Simulation summary

With RPBE on r²SCAN geometries, we obtain for the B primary knock-on atom (PKA) in BN (hexagonal BN structure, atom with 3 N neighbours, 192 atoms at 0 K, lattice from r2SCAN+rVV10, recoil direction [-0.46 -0.54 1 -0.4] (46° from a bond), passing 1.0 Å from the N atom 1.0 Å along the path, one run with a 24.8 eV recoil) (remark: not checked against measurements) an energy stored in the relaxed damage of 12.44 eV.

Calculations on the Al primary knock-on atom (PKA) in cubic AlSb (space group F-43m, #216) (one 9.95 eV recoil event along [-1 1 0.2] in a 144-atom cell at 0 K, 4-fold coordinated by Sb, launched 43° from the vector to a bonded neighbour, initial line of flight passing 0.6 Å from the Al atom 4.3 Å ahead) with RPBE on r²SCAN geometries (remark: not checked against measurements) yield an energy stored in the relaxed damage of 3.88 eV.